Computed values

GGA-PBEsol predicts that V2SiAs (P-6m2, No. 187) has a formation energy of -0.43 eV/atom.

r²SCAN gives Be2GeS4 (P-42m, No. 111) a formation energy of -0.81 eV/atom.